Simulation summary

Compound & Symmetry & Functional & Remark & E_form [eV per atom] \\
\hline
Hf₂ZrS₄Te₂ & P3m1 & r²SCAN & doubtful: it includes the strain energy of another functional's geometry & -1.53 \\